DFT results

hybrid DFT (HSE06) run on h-BN (P6_3/mmc), O–Al complex (O(N)–Al(B)), at the measured lattice, charge 0, spin 1/2, about Cs symmetry, nucleus: B with 3 N at 1.47 to 1.51 Å, with the most spin (remark: in a test radical the isotropic part was over 25% off the all-electron value) finished: isotropic component of the boron-11 hyperfine interaction = 24.6 MHz, dipolar hyperfine coupling T of ¹¹B (A∥ = a_iso + 2T) = 17.7 MHz